(Nd, Al) co-substituted perovskite SrTiO3 (1 Nd on Sr sites and 1 Al on Ti sites per 8 formula units), stress-free P1 structure, one SQS configuration, axes of the pseudocubic cell with a ≤ b ≤ c
functional: PBEsol on r²SCAN+rVV10 geometries
remark: not checked against measurements
average Born effective charge of Sr along the a axis: 2.56 e
mean Born effective charge Z*bb of Sr: 2.57 e
mean strontium Born dynamical charge along c: 2.57 e
average Born effective charge of Nd along the a axis: 3.90 e
mean Born effective charge Z*bb of Nd: 4.18 e
mean neodymium Born dynamical charge along c: 4.21 e